According to r2SCAN, Na2V2As2O in I4/mmm has a theoretical density of 4.33 g cm⁻³, an energy above the convex hull of competing phases of -16 meV per atom, a cohesive energy of 4.01 eV atom⁻¹ and a density of states at the Fermi level of 0.58 per eV per atom.
At the RPBE level, MnCo4Pt3 (0001) in R-3m (slab: large) shows an E_ad of O using RPBE of 1.54 eV.
At the r2SCAN+rVV10 level, GdAg14Cd6InSn6Te14Se14 in P1 shows a bulk elastic modulus of 40 GPa.
At the r2SCAN+rVV10 level, NaZr2BTe2 in P-3m1 shows a formation energy of -0.94 eV atom⁻¹.